Calculated properties

We ran r2SCAN+rVV10 on the reaction MoOCl4 → MoOCl3* + Cl* at a full inhibitor layer of trimethoxy(propyl)silane (bound by Si(nPr)(OMe)3 → SiC5H13O2* + CH2O* + ½ H2; 2.0 per nm²) on pristine Mo(110) (surface cell area 1.54 nm²) (remark: an unconfirmed saddle; the inhibitors move aside, over an unknown barrier) and found that its net Bader charge of the reacting Cl atom at the TS is -0.61 e. We ran DD-r2SCAN on the point defect Va$_{As}$ in CuAu-I ordered In$_{0.5}$Ga$_{0.5}$As [P$\bar{4}$m2, no. 115] (ordered alloy, lowest-energy configuration for each charge state) (remark: not checked against measurements) and found that its lowest principal value of the elastic dipole tensor for q = +1, E$_{F}$ = E$_{VBM}$ (positive = expansive) is -10.5 eV, its intermediate principal value of the elastic dipole tensor (positive = expansive) for charge state +1, Fermi level at the VBM is -3.9 eV and its highest principal component of the elastic dipole tensor, P$_{max}$ (charge state +1, Fermi level at the valence band maximum, positive for expansion of the host) is 3.7 eV. When an O atom (bonded to C, and to Al of the surface) of intact adsorbed COS on pristine NiAl (110) facet (θ = 1.08 nm⁻²) is calculated with r2SCAN ΔSCF on r2SCAN+rVV10 geometries (remark: its lab check passed, but had no case like this; at best metastable, as a reacted form is lower), the E$_{B}$(O 1s) (E$_{F}$ = 0, calibrated to one experimental line) is 530.75 eV. We ran LAK ΔSCF on r2SCAN geometries on a Ga atom (neighbours O at 1.83, 1.83, 1.83 and 1.92 Å; nearest metal In at 2.93 Å) in a-InGaZnO$_{4}$ obtained at a quenching rate of 3 K ps⁻¹ (undefected host, quenched structure no. 7) (remark: not checked against measurements; a learned potential made the glass) and found that its XPS chemical shift ΔE$_{b}$ of the Ga 2p level relative to its mean in the defect-free film is 0.34 eV.